First-principles data

When the etch step (*Si)3SiBr + H2O(g) → (*Si)2SiBr(OH) + *SiH (H2O breaking the Si-Si back bond) on Br-terminated Si(111) (one Br per surface Si atom) (simulation cell of 1.15 nm²) is calculated with r²SCAN+rVV10, the zero-point energy correction to the barrier relative to the adsorbed reactant is -0.05 eV, the zero-point vibrational energy (ZPVE) contribution to the transition state energy relative to isolated reactants is -0.04 eV, the ZPE(adsorbed reactant state) − ZPE(separated reactants) is 0.01 eV and the ZPE correction to the reaction energy (separated reactants → product) is 0.00 eV.

We ran r²SCAN+rVV10 on the reaction O-Hf(NEtMe)3* + tBuOH → O-Hf(NEtMe)2(OtBu)* + HNEtMe (co-reactant's ligand exchange; following O-H* + Hf(NEtMe)4 → O-Hf(NEtMe)3* + HNEtMe; the grafted Hf is bonded to one O and one OH of the surface) on α-cristobalite SiO2(101) with 4.9 single silanols per nm² (1.63 nm² cell) and found that its ZPE correction to the activation barrier, relative to the adsorbed state is -0.07 eV, its zero-point vibrational energy (ZPVE) correction to the TS energy, relative to the separated reactants is -0.05 eV, its change in the pre-reaction adsorption energy on including ZPE is 0.03 eV and its zero-point correction to ΔE_rxn, from the separated reactants to the separated products is 0.00 eV.

When the reaction Si2H6(g) → SiH3* + SiH3* (dissociative adsorption; SiH3 goes to the Ge atom and SiH3 to the Si atom) at two bonded surface atoms (bare Si and bare Ge) on H/Si(110) surface, H-covered everywhere but the reaction site (A = 1.25 nm² per surface cell) is calculated with r²SCAN+rVV10, the ZPE correction to the activation barrier, relative to the adsorbed state is -0.04 eV, the zero-point vibrational energy (ZPVE) correction to the TS energy, relative to the separated reactants is -0.01 eV, the change in the pre-reaction adsorption energy on including ZPE is 0.03 eV and the zero-point energy correction to the reaction energy from the separated reactants to the product is 0.08 eV.